Relaxed structures from a DFT study of Re on Mg's site in MgZn3Se4 (P-43m)

They can include metastable forms and reference structures, such as a clean host or a free molecule. Learned potentials proposed many of the starting structures, and made any amorphous part.

A periodic cell (Mg5ReSe24Zn18, charge +3, atomic moments summing to 1.7 μB), relaxed in r2SCAN:
48
Lattice="-5.7376 -5.7376 5.7376 -5.7376 5.7376 5.7376 -5.7376 0 -11.4751" pbc="T T T"
Zn -8.662 0.126 -8.549
Se -7.231 1.5 -7.165
Zn -8.517 -2.796 -5.843
Mg -5.754 0.007 -5.684
Zn -8.559 2.831 -5.593
Se -10.103 -4.348 -4.369
Se -7.234 -1.5 -4.263
Se -10.01 1.44 -4.268
Se -12.968 -1.453 -4.24
Zn -2.96 -0.128 -2.943
Zn -11.566 -2.798 -2.784
Zn -8.591 -0.019 -2.849
Zn -11.327 2.844 -2.819
Zn -5.736 2.84 -2.841
Se -7.218 -4.278 -1.513
Se -9.98 -1.522 -1.488
Se -4.318 -1.461 -1.463
Se -12.898 1.502 -1.501
Se -7.221 1.467 -1.47
Se -10.013 4.303 -1.438
Zn -8.603 -2.934 -0.004
Mg -11.418 -0.003 -0.028
Mg -5.793 -0.003 0.022
Zn -8.605 2.853 -0.004
Se -1.37 -1.351 1.365
Se -7.199 4.302 1.431
Se -9.99 -4.276 1.506
Se -12.893 -1.46 1.457
Se -7.229 -1.522 1.482
Se -9.986 1.466 1.463
Se -4.311 1.498 1.495
Zn -5.644 -2.797 2.776
Zn -8.617 -0.018 2.843
Zn -11.472 2.837 2.833
Zn -5.879 2.845 2.809
Zn -14.249 -0.129 2.937
Se -4.241 -1.457 4.234
Se -9.977 -1.498 4.258
Se -7.197 1.442 4.26
Se -7.109 -4.348 4.363
Zn -8.652 2.829 5.585
Re -5.741 -5.706 5.738
Mg -11.457 0.007 5.681
Mg -5.736 -0.015 5.733
Zn -8.695 -2.795 5.837
Se -9.98 1.502 7.161
Zn -8.541 0.134 8.539
Se -10.108 -1.343 10.107

A periodic cell (Mg5ReSe24Zn18, charge +1), relaxed in r2SCAN:
48
Lattice="-5.7376 -5.7376 5.7376 -5.7376 5.7376 5.7376 -5.7376 0 -11.4751" pbc="T T T"
Zn -8.608 0.059 -8.598
Se -7.217 1.495 -7.188
Zn -8.597 -2.86 -5.781
Mg -5.747 0.003 -5.716
Zn -8.607 2.874 -5.69
Se -10.076 -4.336 -4.343
Se -7.229 -1.492 -4.276
Se -10.009 1.463 -4.269
Zn -11.505 -2.861 -2.861
Zn -8.603 -0.01 -2.867
Zn -2.885 -0.045 -2.876
Zn -11.423 2.888 -2.875
Zn -5.732 2.853 -2.856
Se -7.22 -4.279 -1.496
Se -10.001 -1.498 -1.488
Se -4.291 -1.466 -1.47
Se -12.925 1.498 -1.497
Se -7.21 1.46 -1.468
Se -10.006 4.286 -1.46
Se -15.809 -1.386 -1.398
Zn -8.605 -2.887 -0.005
Mg -11.461 -0.001 -0.027
Mg -5.75 0 0.021
Zn -8.605 2.86 -0.003
Se -1.404 -1.383 1.393
Se -9.989 -4.277 1.488
Se -12.918 -1.47 1.462
Se -7.209 -1.498 1.481
Se -10.001 1.46 1.462
Se -4.285 1.497 1.491
Se -7.203 4.284 1.454
Zn -11.478 2.853 2.85
Zn -5.701 -2.856 2.853
Zn -14.32 -0.049 2.866
Zn -8.609 -0.011 2.86
Zn -5.785 2.886 2.87
Se -4.25 -1.454 4.246
Se -7.133 -4.335 4.337
Se -9.982 -1.491 4.271
Se -7.202 1.462 4.264
Re -5.737 -5.726 5.734
Mg -11.463 0.003 5.712
Mg -5.738 -0.007 5.737
Zn -8.603 2.877 5.681
Zn -8.612 -2.864 5.772
Se -7.224 -1.457 7.226
Se -9.991 1.497 7.181
Zn -8.602 0.059 8.592

A periodic cell (Mg5ReSe24Zn18, charge -1), relaxed in r2SCAN with forces of up to 0.14 eV/Å left:
48
Lattice="-5.7376 -5.7376 5.7376 -5.7376 5.7376 5.7376 -5.7376 0 -11.4751" pbc="T T T"
Se -7.211 1.45 -7.183
Zn -8.725 -2.95 -5.709
Mg -5.757 -0.016 -5.714
Zn -8.586 2.856 -5.68
Se -10.209 -4.43 -4.413
Se -7.269 -1.497 -4.279
Se -10.043 1.489 -4.25
Zn -11.487 -2.94 -2.924
Zn -5.773 -2.866 -2.875
Zn -8.639 0 -2.867
Zn -11.541 2.972 -2.924
Zn -2.842 0.029 -2.783
Zn -5.742 2.876 -2.85
Se -7.258 -4.274 -1.492
Se -10.03 -1.491 -1.478
Se -4.301 -1.473 -1.474
Se -12.946 1.529 -1.482
Se -7.221 1.458 -1.461
Se -10.022 4.282 -1.471
Zn -8.63 -2.866 0.012
Mg -11.499 0.005 -0.035
Mg -5.759 -0.026 0.028
Zn -8.629 2.876 -0.009
Se -1.377 -1.289 1.344
Se -10.008 -4.28 1.505
Se -7.225 -1.505 1.512
Se -12.942 -1.447 1.487
Se -10.03 1.468 1.462
Se -4.308 1.465 1.47
Se -7.246 4.301 1.458
Zn -14.44 0.036 2.804
Zn -2.857 -0.022 2.839
Zn -5.81 2.876 2.849
Zn -8.629 0.001 2.88
Zn -5.792 -2.948 2.973
Se -10.01 -1.472 4.292
Se -4.283 -1.484 4.265
Se -7.242 1.485 4.283
Se -7.098 -4.426 4.448
Re -5.511 5.455 5.479
Zn -8.567 -2.927 5.737
Mg -11.489 0.02 5.728
Mg -5.734 0.004 5.717
Zn -8.576 2.955 5.778
Se -7.196 -1.455 7.185
Se -10.03 1.528 7.184
Zn -8.568 0.104 8.537
Se -9.821 -1.586 9.823

A periodic cell (Mg5ReSe24Zn18, charge -1, atomic moments summing to 1.5 μB), relaxed in r2SCAN:
48
Lattice="-5.7376 -5.7376 5.7376 -5.7376 5.7376 5.7376 -5.7376 0 -11.4751" pbc="T T T"
Se -7.24 1.482 -7.209
Mg -5.77 0.005 -5.763
Zn -8.629 2.942 -5.774
Zn -8.638 -2.95 -5.719
Se -10.015 -4.395 -4.272
Se -7.223 -1.482 -4.285
Se -10.014 1.514 -4.286
Zn -11.45 -2.944 -2.901
Zn -5.744 -2.866 -2.867
Zn -14.295 -0.03 -2.909
Zn -8.622 0.009 -2.899
Zn -2.895 -0.001 -2.908
Zn -11.511 2.942 -2.912
Se -10.011 -1.466 -1.489
Se -4.282 -1.456 -1.479
Se -15.751 -1.341 -1.46
Se -12.927 1.481 -1.498
Se -7.206 1.464 -1.48
Se -10.006 4.27 -1.459
Se -7.182 -4.257 -1.437
Zn -8.602 -2.841 -0.004
Mg -11.478 0.011 -0.017
Mg -5.734 0.007 0.014
Zn -8.604 2.867 -0.004
Se -10.029 -4.256 1.429
Se -1.449 -1.325 1.438
Se -12.93 -1.455 1.474
Se -7.196 -1.473 1.49
Se -10.002 1.465 1.474
Se -4.284 1.475 1.492
Se -7.206 4.274 1.452
Zn -5.759 -2.953 2.9
Zn -11.465 -2.863 2.86
Zn -14.318 -0.002 2.903
Zn -8.587 0.008 2.893
Zn -2.91 -0.035 2.9
Zn -5.704 2.938 2.898
Se -7.203 -4.398 4.275
Se -9.989 -1.478 4.28
Se -4.302 -1.519 4.299
Se -7.197 1.514 4.281
Re -5.729 -5.721 5.727
Zn -8.576 -2.949 5.716
Mg -5.737 0.009 5.735
Mg -11.441 0.008 5.757
Zn -8.578 2.946 5.768
Se -7.171 -1.517 7.17
Se -9.967 1.485 7.202

A periodic cell (Mg5ReSe24Zn18, charge -1, atomic moments summing to 3.1 μB), relaxed in r2SCAN:
48
Lattice="-5.7376 -5.7376 5.7376 -5.7376 5.7376 5.7376 -5.7376 0 -11.4751" pbc="T T T"
Se -7.199 1.459 -7.225
Mg -5.733 0.008 -5.757
Zn -8.618 2.869 -5.771
Zn -8.627 -2.884 -5.721
Se -10.008 -4.282 -4.274
Se -7.193 -1.452 -4.271
Se -10.01 1.477 -4.269
Zn -11.456 -2.89 -2.893
Zn -5.74 -2.864 -2.865
Zn -14.355 -0.02 -2.852
Zn -8.611 0.002 -2.876
Zn -2.853 0.003 -2.862
Zn -11.517 2.885 -2.889
Se -7.204 -4.266 -1.463
Se -15.754 -1.454 -1.453
Se -4.26 -1.474 -1.471
Se -10.011 -1.45 -1.461
Se -12.957 1.466 -1.461
Se -7.198 1.473 -1.476
Se -10.006 4.263 -1.477
Zn -8.601 -2.85 -0.006
Mg -11.492 0.008 0.004
Mg -5.72 0.007 -0.01
Zn -8.603 2.872 -0.006
Se -1.451 -1.444 1.441
Se -10.002 -4.263 1.455
Se -12.951 -1.473 1.466
Se -7.199 -1.45 1.456
Se -10.009 1.473 1.467
Se -4.256 1.465 1.455
Se -7.204 4.263 1.471
Zn -2.856 -0.022 2.845
Zn -11.467 -2.862 2.855
Zn -5.755 -2.888 2.891
Zn -14.357 0.004 2.855
Zn -8.599 0.001 2.869
Zn -5.698 2.881 2.882
Se -7.202 -4.283 4.269
Se -10.017 -1.451 4.266
Se -4.271 -1.469 4.272
Se -7.204 1.477 4.266
Re -5.728 -5.712 5.727
Zn -8.586 -2.885 5.714
Mg -5.737 0 5.736
Mg -11.476 0.008 5.753
Zn -8.592 2.873 5.768
Se -7.201 -1.471 7.199
Se -10.012 1.462 7.222

A periodic cell (Mg5ReSe24Zn18, charge -3), relaxed in r2SCAN with forces of up to 0.12 eV/Å left:
48
Lattice="-5.7376 -5.7376 5.7376 -5.7376 5.7376 5.7376 -5.7376 0 -11.4751" pbc="T T T"
Se -7.433 -1.469 -9.646
Zn -8.666 0.056 -8.331
Se -7.23 1.594 -7.087
Zn -8.793 -3.027 -5.668
Mg -5.807 -0.006 -5.732
Zn -8.716 3.021 -5.736
Se -10.263 -4.543 -4.398
Se -7.303 -1.491 -4.304
Se -10.077 1.545 -4.236
Zn -11.444 -2.979 -2.951
Zn -5.777 -2.863 -2.92
Zn -8.634 0.049 -2.902
Zn -2.832 0.044 -2.887
Zn -5.735 2.867 -2.866
Zn -11.554 2.942 -2.757
Se -4.311 -1.465 -1.596
Se -7.206 -4.294 -1.49
Se -10.02 -1.461 -1.511
Se -7.186 1.441 -1.454
Se -13.008 1.43 -1.422
Se -9.989 4.278 -1.384
Zn -8.603 -2.854 -0.061
Mg -5.669 -0.067 0.003
Mg -11.525 -0.038 -0.02
Zn -8.579 2.857 0.028
Se -10.025 -4.247 1.415
Se -7.192 -1.536 1.427
Se -10.029 1.427 1.439
Se -7.171 4.264 1.432
Se -12.975 -1.442 1.532
Se -4.206 1.413 1.454
Zn -8.604 -0.081 2.814
Zn -14.459 0.068 2.85
Zn -5.626 2.866 2.841
Zn -5.705 -3.046 2.879
Se -7.164 1.364 4.119
Se -7.071 -4.466 4.327
Se -9.985 -1.514 4.28
Se -4.401 -1.52 4.388
Zn -7.672 3.68 4.934
Zn -8.468 -2.995 5.686
Mg -11.4 0.035 5.774
Mg -5.824 0.021 5.788
Re -6.06 5.319 5.805
Se -9.939 1.527 7.128
Se -7.223 -1.513 7.223
Zn -8.72 0.005 8.554
Se -10.106 -1.348 10.02

A periodic cell (Mg5ReSe24Zn18, charge -3, atomic moments summing to 1.5 μB), relaxed in r2SCAN:
48
Lattice="-5.7376 -5.7376 5.7376 -5.7376 5.7376 5.7376 -5.7376 0 -11.4751" pbc="T T T"
Se -7.246 -1.516 -9.72
Zn -8.605 -0.041 -8.482
Se -10.098 -1.492 -7.113
Se -7.243 1.518 -7.131
Zn -8.779 -2.997 -5.671
Mg -5.801 -0.024 -5.749
Zn -8.696 2.936 -5.722
Se -10.238 -4.482 -4.371
Se -7.295 -1.502 -4.302
Se -10.065 1.494 -4.211
Zn -11.5 -2.965 -2.942
Zn -5.781 -2.876 -2.914
Zn -8.643 0.004 -2.88
Zn -2.852 0.053 -2.888
Zn -5.749 2.868 -2.856
Zn -11.531 2.869 -2.711
Se -4.324 -1.47 -1.602
Se -7.219 -4.292 -1.476
Se -10.046 -1.488 -1.497
Se -7.2 1.431 -1.452
Se -13.018 1.394 -1.372
Se -9.972 4.26 -1.378
Zn -8.617 -2.867 -0.038
Mg -11.522 -0.064 0.017
Mg -5.683 -0.072 -0.018
Zn -8.567 2.862 0.046
Se -10.059 -4.25 1.414
Se -7.2 -1.517 1.431
Se -10.026 1.427 1.446
Se -4.196 1.388 1.416
Se -12.991 -1.468 1.532
Se -7.161 4.257 1.457
Zn -8.588 -0.049 2.839
Zn -14.457 0.054 2.846
Zn -5.617 2.801 2.838
Zn -5.698 -2.998 2.88
Se -7.184 1.411 4.171
Se -7.179 -4.323 4.276
Se -10.038 -1.454 4.272
Se -4.343 4.278 4.3
Zn -7.638 3.806 4.889
Zn -8.54 -2.904 5.682
Re -6.015 5.465 5.693
Mg -5.815 0.024 5.779
Mg -11.423 0.064 5.811
Se -7.245 -1.481 7.233
Se -9.937 1.523 7.178
Zn -8.744 -0.009 8.617

A periodic cell (Mg5ReSe24Zn18, charge +5), relaxed in r2SCAN with forces of up to 0.36 eV/Å left:
48
Lattice="-5.7376 -5.7376 5.7376 -5.7376 5.7376 5.7376 -5.7376 0 -11.4751" pbc="T T T"
Se -7.079 -1.304 -10.121
Se -7.226 1.485 -7.16
Zn -8.423 -2.706 -5.896
Mg -5.76 0 -5.659
Zn -8.44 2.711 -5.471
Se -10.16 -4.34 -4.388
Se -10.034 1.424 -4.272
Se -7.235 -1.498 -4.234
Zn -14.158 0.245 -3.051
Zn -3.061 -0.19 -3.031
Zn -8.605 -0.022 -2.84
Zn -5.755 2.817 -2.832
Zn -11.638 -2.707 -2.689
Zn -11.255 2.763 -2.729
Se -7.213 -4.26 -1.505
Se -9.964 -1.53 -1.482
Se -4.334 -1.455 -1.467
Se -12.888 1.482 -1.469
Se -7.253 1.473 -1.479
Se -10.026 4.316 -1.429
Zn -8.611 -2.951 0.002
Mg -11.375 -0.015 -0.01
Mg -5.851 -0.028 -0.008
Zn -8.615 2.847 -0.007
Se -7.204 4.319 1.423
Se -10.009 -4.264 1.504
Se -7.262 -1.527 1.489
Se -12.886 -1.446 1.458
Se -9.971 1.471 1.47
Se -4.338 1.464 1.461
Zn -5.594 -2.719 2.689
Zn -6.029 2.69 2.669
Zn -8.643 -0.034 2.849
Zn -11.47 2.813 2.819
Zn -14.157 -0.197 3.039
Zn -3.033 0.215 3.019
Se -10.004 -1.505 4.242
Se -4.248 -1.475 4.236
Se -7.208 1.412 4.28
Se -7.094 -4.351 4.411
Zn -8.742 2.759 5.5
Mg -11.461 0.007 5.661
Mg -5.736 -0.043 5.73
Re -5.758 -5.686 5.752
Zn -8.802 -2.712 5.897
Se -7.238 -1.464 7.228
Se -9.992 1.493 7.154
Se -10.17 -1.269 10.162

A periodic cell (Mg5ReSe24Zn18, charge -2, atomic moments summing to 0.8 μB), relaxed in r2SCAN with forces of up to 0.10 eV/Å left:
48
Lattice="-5.7376 -5.7376 5.7376 -5.7376 5.7376 5.7376 -5.7376 0 -11.4751" pbc="T T T"
Se -7.352 -1.517 -9.674
Zn -8.659 0.029 -8.419
Se -7.257 1.55 -7.107
Zn -8.755 -2.989 -5.694
Mg -5.806 -0.013 -5.733
Zn -8.71 2.977 -5.717
Se -10.201 -4.463 -4.341
Se -7.294 -1.507 -4.304
Se -10.065 1.512 -4.222
Zn -11.5 -2.954 -2.924
Zn -8.639 0.003 -2.887
Zn -2.866 0.044 -2.924
Zn -5.743 2.861 -2.851
Zn -11.504 2.898 -2.731
Se -4.308 -1.462 -1.601
Se -7.204 -4.295 -1.483
Se -10.039 -1.493 -1.505
Se -7.199 1.425 -1.456
Se -12.999 1.415 -1.406
Se -9.98 4.275 -1.38
Zn -8.607 -2.87 -0.045
Mg -11.515 -0.054 -0.001
Mg -5.687 -0.079 -0.007
Zn -8.574 2.847 0.031
Se -10.047 -4.244 1.415
Se -7.194 -1.537 1.446
Se -10.022 1.423 1.442
Se -4.216 1.405 1.434
Se -7.173 4.265 1.436
Se -12.98 -1.462 1.528
Zn -8.595 -0.059 2.831
Zn -5.647 2.843 2.81
Zn -11.506 2.86 2.819
Zn -5.689 -3.011 2.866
Zn -14.423 0.037 2.864
Se -7.174 1.413 4.15
Se -7.132 -4.401 4.286
Se -9.994 -1.499 4.279
Se -4.367 4.333 4.278
Se -4.376 -1.495 4.369
Zn -7.684 3.747 4.919
Zn -8.516 -2.954 5.691
Mg -11.403 0.04 5.783
Mg -5.824 0.033 5.785
Re -6.049 5.395 5.774
Se -9.936 1.526 7.146
Se -7.248 -1.492 7.232
Zn -8.728 0.022 8.581

A periodic cell (Mg5ReSe24Zn18, charge -2, atomic moments summing to 2.5 μB), relaxed in r2SCAN:
48
Lattice="-5.7376 -5.7376 5.7376 -5.7376 5.7376 5.7376 -5.7376 0 -11.4751" pbc="T T T"
Se -7.261 -1.517 -9.694
Zn -8.636 -0.004 -8.478
Se -7.236 1.513 -7.134
Zn -8.744 -2.971 -5.701
Mg -5.791 -0.024 -5.735
Zn -8.669 2.908 -5.701
Se -10.187 -4.44 -4.358
Se -7.286 -1.507 -4.301
Se -10.058 1.487 -4.217
Zn -11.499 -2.955 -2.939
Zn -8.635 -0.008 -2.878
Zn -2.872 0.055 -2.895
Zn -5.745 2.863 -2.852
Zn -11.495 2.856 -2.714
Se -4.326 -1.461 -1.595
Se -7.214 -4.298 -1.48
Se -10.044 -1.496 -1.503
Se -7.206 1.435 -1.458
Se -13 1.403 -1.391
Se -9.973 4.267 -1.387
Zn -8.612 -2.87 -0.043
Mg -11.509 -0.062 0.01
Mg -5.701 -0.062 -0.017
Zn -8.571 2.858 0.041
Se -10.05 -4.246 1.417
Se -7.199 -1.518 1.435
Se -10.022 1.428 1.446
Se -4.226 1.405 1.434
Se -12.982 -1.473 1.521
Se -7.172 4.265 1.46
Zn -8.598 -0.055 2.833
Zn -14.433 0.037 2.844
Zn -5.658 2.821 2.847
Zn -11.514 2.852 2.824
Zn -5.685 -2.972 2.857
Se -7.194 1.41 4.174
Se -7.191 -4.286 4.259
Se -10.025 -1.471 4.278
Se -4.301 4.266 4.292
Se -4.356 -1.479 4.352
Zn -7.724 3.739 4.937
Zn -8.57 -2.909 5.711
Re -6.071 5.412 5.697
Mg -5.816 0.026 5.779
Mg -11.419 0.059 5.803
Se -7.248 -1.487 7.227
Se -9.934 1.524 7.172
Zn -8.724 0.007 8.603

A periodic cell (Mg5ReSe24Zn18, atomic moments summing to 0.8 μB), relaxed in r2SCAN:
48
Lattice="-5.7376 -5.7376 5.7376 -5.7376 5.7376 5.7376 -5.7376 0 -11.4751" pbc="T T T"
Zn -8.656 0.036 -8.553
Se -7.214 1.487 -7.19
Zn -8.652 -2.914 -5.745
Mg -5.752 0.001 -5.721
Zn -8.601 2.911 -5.73
Se -10.107 -4.385 -4.363
Se -12.92 -1.476 -4.29
Se -7.242 -1.494 -4.286
Se -10.014 1.509 -4.27
Zn -11.473 -2.911 -2.905
Zn -8.616 -0.002 -2.882
Zn -11.481 2.925 -2.876
Zn -5.729 2.863 -2.858
Zn -2.856 -0.007 -2.849
Se -7.222 -4.275 -1.49
Se -10.008 -1.495 -1.494
Se -4.294 -1.461 -1.479
Se -15.704 -1.388 -1.502
Se -12.932 1.492 -1.487
Se -7.21 1.458 -1.469
Se -10.006 4.286 -1.459
Zn -8.607 -2.875 -0.002
Mg -11.468 -0.002 -0.028
Mg -5.748 -0.006 0.025
Zn -8.606 2.865 -0.004
Se -9.993 -4.275 1.486
Se -12.923 -1.458 1.475
Se -7.206 -1.499 1.495
Se -1.491 -1.36 1.48
Se -10.003 1.46 1.464
Se -4.285 1.487 1.483
Se -7.209 4.287 1.454
Zn -14.362 -0.007 2.844
Zn -5.745 -2.916 2.907
Zn -8.599 -0.003 2.878
Zn -11.487 2.862 2.851
Zn -5.743 2.914 2.867
Se -9.978 -1.49 4.281
Se -4.297 -1.477 4.287
Se -7.207 1.509 4.272
Se -7.121 -4.384 4.367
Zn -8.57 -2.91 5.743
Mg -11.463 0.005 5.718
Mg -5.74 0.027 5.736
Zn -8.609 2.924 5.733
Re -5.725 5.607 5.717
Se -10 1.493 7.187
Zn -8.554 0.042 8.544

A periodic cell (Mg5ReSe24Zn18, atomic moments summing to 2.5 μB), relaxed in r2SCAN:
48
Lattice="-5.7376 -5.7376 5.7376 -5.7376 5.7376 5.7376 -5.7376 0 -11.4751" pbc="T T T"
Se -7.248 1.49 -7.194
Zn -8.623 -2.946 -5.734
Mg -5.78 0.001 -5.747
Zn -8.62 2.944 -5.742
Se -7.238 -1.492 -4.286
Se -10.018 1.517 -4.284
Se -9.987 -4.402 -4.25
Zn -11.461 -2.944 -2.885
Zn -14.266 0.011 -2.943
Zn -8.626 0.003 -2.894
Zn -2.938 -0.043 -2.934
Zn -11.482 2.942 -2.891
Zn -5.731 2.866 -2.861
Se -10.009 -1.488 -1.496
Se -4.302 -1.457 -1.476
Se -12.916 1.483 -1.504
Se -7.215 1.461 -1.48
Se -7.181 -4.262 -1.446
Se -10.006 4.279 -1.448
Zn -8.608 -2.866 -0.002
Mg -11.459 0.006 -0.025
Mg -5.758 0.004 0.021
Zn -8.606 2.86 -0.003
Se -10.036 -4.263 1.441
Se -7.209 4.28 1.445
Se -12.914 -1.456 1.472
Se -7.207 -1.49 1.495
Se -1.487 -1.329 1.479
Se -9.999 1.462 1.475
Se -4.3 1.482 1.498
Zn -5.753 -2.945 2.882
Zn -14.278 -0.043 2.929
Zn -8.592 0.003 2.891
Zn -2.947 0.013 2.936
Zn -11.485 2.865 2.855
Zn -5.733 2.941 2.885
Se -7.231 -4.402 4.248
Se -9.981 -1.491 4.283
Se -4.304 -1.523 4.298
Se -7.198 1.517 4.279
Re -5.737 -5.73 5.732
Zn -8.593 -2.946 5.729
Mg -11.436 0.004 5.744
Mg -5.739 0.013 5.735
Zn -8.593 2.945 5.738
Se -7.172 -1.523 7.172
Se -9.965 1.49 7.191
Se -9.987 -1.336 9.988

A periodic cell (Mg5ReSe24Zn18, atomic moments summing to 4.1 μB), relaxed in r2SCAN:
48
Lattice="-5.7376 -5.7376 5.7376 -5.7376 5.7376 5.7376 -5.7376 0 -11.4751" pbc="T T T"
Se -7.209 1.464 -7.21
Zn -8.599 -2.866 -5.748
Mg -5.738 0.001 -5.743
Zn -8.604 2.863 -5.731
Se -9.993 -4.253 -4.256
Se -7.202 -1.465 -4.271
Se -10.007 1.469 -4.267
Zn -11.485 -2.868 -2.864
Zn -8.607 -0.007 -2.87
Zn -2.876 -0.007 -2.88
Zn -11.471 2.863 -2.866
Zn -5.738 2.867 -2.872
Se -7.204 -4.266 -1.466
Se -10.01 -1.465 -1.465
Se -4.269 -1.467 -1.472
Se -12.946 1.464 -1.469
Se -7.208 1.471 -1.474
Se -10.007 4.269 -1.47
Zn -8.607 -2.869 -0.003
Mg -11.478 0.002 0.003
Mg -5.74 0.002 -0.007
Zn -8.607 2.866 -0.003
Se -10.011 -4.265 1.461
Se -12.947 -1.468 1.469
Se -7.206 -1.466 1.462
Se -10.006 1.471 1.469
Se -4.27 1.462 1.464
Se -7.209 4.268 1.467
Zn -5.729 -2.868 2.859
Zn -14.34 -0.007 2.874
Zn -8.608 -0.007 2.865
Zn -2.874 -0.004 2.869
Zn -11.475 2.866 2.867
Zn -5.744 2.863 2.86
Se -7.223 -4.253 4.251
Se -10.014 -1.464 4.268
Se -4.274 -1.471 4.271
Se -7.208 1.469 4.263
Se -4.263 4.258 4.26
Re -5.739 -5.724 5.735
Zn -8.616 -2.866 5.743
Mg -11.479 0.002 5.74
Mg -5.739 0.003 5.736
Zn -8.611 2.863 5.726
Se -7.205 -1.471 7.2
Se -10.006 1.464 7.206
Se -7.214 4.259 7.21
Zn -8.603 -0.003 8.601

A periodic cell (Mg5ReSe24Zn18, charge +2, atomic moments summing to 0.9 μB), relaxed in r2SCAN:
48
Lattice="-5.7376 -5.7376 5.7376 -5.7376 5.7376 5.7376 -5.7376 0 -11.4751" pbc="T T T"
Zn -8.628 0.088 -8.582
Se -7.215 1.492 -7.187
Zn -8.557 -2.841 -5.813
Mg -5.743 0.007 -5.703
Zn -8.578 2.859 -5.661
Se -10.089 -4.333 -4.372
Se -12.958 -1.46 -4.252
Se -7.228 -1.497 -4.281
Se -9.996 1.448 -4.283
Zn -2.913 -0.09 -2.925
Zn -8.588 -0.016 -2.865
Zn -11.371 2.855 -2.865
Zn -5.729 2.853 -2.853
Zn -11.522 -2.843 -2.838
Se -7.221 -4.277 -1.517
Se -9.989 -1.509 -1.499
Se -4.296 -1.462 -1.475
Se -12.906 1.494 -1.506
Se -7.209 1.465 -1.475
Se -10.014 4.285 -1.454
Zn -8.595 -2.898 -0.015
Mg -11.433 -0.004 -0.033
Mg -5.764 0 0.015
Zn -8.6 2.858 -0.01
Se -7.189 4.29 1.435
Se -9.978 -4.269 1.492
Se -12.905 -1.464 1.453
Se -7.208 -1.509 1.477
Se -9.988 1.464 1.456
Se -4.291 1.496 1.489
Zn -5.678 -2.843 2.816
Zn -8.608 -0.015 2.845
Zn -11.471 2.847 2.834
Zn -5.82 2.869 2.845
Zn -14.291 -0.099 2.904
Se -4.236 -1.464 4.227
Se -9.971 -1.494 4.261
Se -7.199 1.453 4.258
Se -7.11 -4.333 4.353
Zn -8.624 2.857 5.636
Re -5.734 -5.724 5.73
Mg -11.457 0.006 5.684
Mg -5.729 -0.013 5.723
Zn -8.643 -2.84 5.794
Se -7.113 4.344 7.105
Se -9.986 1.494 7.166
Zn -8.561 0.098 8.552
Se -10.087 -1.382 10.088

A periodic cell (Mg5ReSe24Zn18, charge +2, atomic moments summing to 2.6 μB), relaxed in r2SCAN:
48
Lattice="-5.7376 -5.7376 5.7376 -5.7376 5.7376 5.7376 -5.7376 0 -11.4751" pbc="T T T"
Se -7.216 1.485 -7.191
Zn -8.552 -2.862 -5.822
Mg -5.743 0.004 -5.703
Zn -8.546 2.865 -5.665
Se -10.079 -4.388 -4.398
Se -12.917 -1.48 -4.289
Se -7.237 -1.502 -4.288
Se -10.002 1.489 -4.289
Zn -14.23 0.096 -2.973
Zn -11.513 -2.878 -2.864
Zn -2.919 -0.088 -2.914
Zn -8.602 -0.007 -2.88
Zn -11.39 2.903 -2.876
Zn -5.723 2.85 -2.847
Se -7.224 -4.273 -1.514
Se -9.99 -1.521 -1.519
Se -4.317 -1.455 -1.473
Se -15.689 -1.337 -1.479
Se -12.885 1.507 -1.526
Se -7.215 1.461 -1.478
Se -10.004 4.297 -1.459
Mg -11.418 0.002 -0.05
Zn -8.601 -2.89 -0.011
Mg -5.783 -0.003 0.031
Zn -8.601 2.856 -0.011
Se -12.88 -1.458 1.449
Se -1.495 -1.319 1.445
Se -7.197 4.298 1.438
Se -9.98 -4.271 1.494
Se -7.211 -1.525 1.503
Se -9.985 1.463 1.46
Se -4.313 1.502 1.504
Zn -5.675 -2.878 2.837
Zn -11.478 2.848 2.832
Zn -5.813 2.896 2.848
Zn -14.275 -0.096 2.89
Zn -8.602 -0.009 2.861
Zn -2.961 0.087 2.948
Se -9.97 -1.495 4.272
Se -4.276 -1.485 4.27
Se -7.197 1.487 4.268
Se -7.13 -4.376 4.385
Zn -8.647 2.871 5.642
Mg -11.46 0.011 5.687
Mg -5.728 0.013 5.726
Re -5.725 5.646 5.714
Zn -8.65 -2.851 5.805
Se -9.976 1.488 7.168

A periodic cell (Mg5ReSe24Zn18, charge +4, atomic moments summing to 0.9 μB), relaxed in r2SCAN:
48
Lattice="-5.7376 -5.7376 5.7376 -5.7376 5.7376 5.7376 -5.7376 0 -11.4751" pbc="T T T"
Se -7.214 1.489 -7.175
Zn -8.45 -2.771 -5.888
Mg -5.745 0.003 -5.682
Zn -8.493 2.783 -5.558
Se -10.137 -4.35 -4.401
Se -12.787 4.389 -4.397
Se -12.955 -1.468 -4.251
Se -7.226 -1.506 -4.267
Se -9.996 1.426 -4.289
Zn -3.045 -0.18 -3.014
Zn -14.208 0.181 -2.999
Zn -8.577 -0.027 -2.851
Zn -11.564 -2.791 -2.771
Zn -11.278 2.818 -2.821
Zn -5.737 2.84 -2.841
Se -7.204 -4.266 -1.515
Se -9.967 -1.528 -1.5
Se -4.335 -1.462 -1.463
Se -12.864 1.491 -1.512
Se -7.222 1.472 -1.483
Se -10.009 4.306 -1.443
Zn -8.593 -2.931 -0.013
Mg -11.384 -0.007 -0.031
Mg -5.814 -0.004 0.012
Zn -8.6 2.849 -0.015
Se -12.875 -1.453 1.445
Se -7.204 4.315 1.422
Se -9.995 -4.258 1.494
Se -7.229 -1.524 1.481
Se -9.971 1.469 1.458
Se -4.335 1.503 1.487
Zn -5.629 -2.779 2.748
Zn -8.615 -0.02 2.832
Zn -11.464 2.825 2.816
Zn -5.917 2.839 2.789
Zn -14.17 -0.182 3.004
Zn -2.994 0.189 2.978
Se -9.975 -1.494 4.247
Se -4.233 -1.475 4.229
Se -7.19 1.434 4.261
Se -7.058 -4.348 4.38
Se -4.417 4.397 4.378
Zn -8.707 2.775 5.528
Re -5.735 -5.707 5.73
Mg -11.455 0.006 5.67
Mg -5.726 -0.027 5.722
Zn -8.745 -2.754 5.866
Se -9.982 1.492 7.16
